Calculated properties

crystal; symmetry; system; method; remark; result
HF* formation via H* + IrF* → HF* + Ir* on silicon-terminated IrSi(011) (axis convention b < a < c); -; -; rev-vdW-DF2; "the saddle is only one stage's, and another may be higher; DFT didn't follow the whole path"; "Ir–F distance in the transition state, breaking bond 2.15 Å; transition-state F–H distance for the bond being formed 1.28 Å; magnitude of the TS imaginary frequency with the slab atoms held fixed 817 cm^-1; net charge on the adsorbate at the saddle point (Bader partitioning) -0.92 e; ZPVE correction to the forward barrier height -0.07 eV"
a 5-atom Al cluster on 4H-SiC(0001), with one H on each top Si atom; -; lowest flat-lying form; r2SCAN+rVV10; -; "minimum Al–Al distance within the cluster 2.47 Å; min. distance to a surface hydrogen atom 2.79 Å; m_s of the cluster (Hirshfeld, net) 0.8 μ_B; cluster–substrate binding energy excluding the relaxation of the detached cluster (positive = bound) 0.49 eV"
Ru(0001), with a quarter layer of O in hcp hollows (2×2); -; "C atom (in C7H9Ru; bonded to H, 2 C and Ru; one of 4 alike) of the adsorbed product of the step Ru(EtCp)2 → Ru(EtCp)* + EtCp*, coverage 0.99 per nm²"; RPBE ΔSCF on r2SCAN+rVV10 geometries; "its lab check passed, but had no case like this; the product may have lower forms"; C 1s binding energy (referenced to the Fermi level, calibrated to one measured line) 284.79 eV
hydrogenated amorphous SiCN with 39 atomic percent hydrogen (simulated as Si₃₆N₂₂C₂₈H₅₄); -; reaction Si-C + HF → Si-F + H-C of one molecule with one Si-C bond, attack at Si bearing 1 H, 1 N and 2 C, on one 1.89 Å bond picked for its low-lying product, the leaving C linked to 1 H and 3 Si at 90°, 110° and 146° to the bond; r2SCAN on r2SCAN+rVV10 geometries; "not checked against measurements; the glass is a bond-switching model"; E(pre-reaction complex) − E(empty glass) − E(free molecule) -0.26 eV
Pt; Fm-3m; Sc on Pt's site at the coherent twin boundary on (111); r2SCAN meta-GGA; -; "scandium Bader net charge at the nearest site to the fault plane 1.70 e; d_NN(Sc), site closest to fault plane 2.779 Å; Bader charge on Sc in the bulk-like region far from the fault 1.70 e; shortest bond length of Sc in the bulk-like region away from the fault 2.771 Å; V_rel (far from the fault) 2.0 Å3"
Al(CH3CH(CH2)CH3)3 adsorbed on Al/Rh-terminated RhAl(110); -; -; RPBE//rev-vdW-DF2; "the same calculation in rev-vdW-DF2 missed its lab check; some starts fell apart, so it may be short-lived"; "adsorption energy E_ads (negative = bound) 0.54 eV; E_f [reference phases: Al(s), CH₄(g), H₂(g)] 10.19 eV"
the aqueous conversion of [Cu(C2H3N3)(H2O)5]²⁺ (octahedral, doublet, ligand bound by 1 ring N, protonated at ring N) to [Cu(C2H3N3)(H2O)4]²⁺ (square pyramidal, doublet, ligand bound by 1 ring N, protonated at ring N); -; "balanced by liquid water; ligand, in any protonation state: 1,2,4-triazole"; r2SCAN-D4/SMD//B3LYP-D4 with no outer waters; not checked against measurements; Gibbs energy change under standard-state conditions at 25 °C 5.9 kJ mol⁻¹
aqueous cleavage of the Si-O bond of Si(CH3)2-O in the ring Si(CH3)2O(SiH2O)2 (a cluster model of a low-k organosilicate) by acid hydrolysis with H3O⁺; -; direct mechanism with no adduct intermediate, 3 additional explicit waters, etchant concentration 1 mol/L; PBE0-D3(BJ)/SMD//B3LYP-D4; "this method missed its lab check; probably too high, as the hydronium must stay beside the bond"; "relative Gibbs energy of the pre-reactive complex (25 °C, separated reactants as zero) 30.4 kJ mol⁻¹; free energy of activation (ΔG‡) measured from the separate reactants for replacing one Si-O bond by a new Si-O bond with 2 hydrogen transfers at 25 °C 102.6 kJ mol⁻¹; Gibbs free energy change from the separated reactants to the product complex at 25 °C 35.4 kJ mol⁻¹"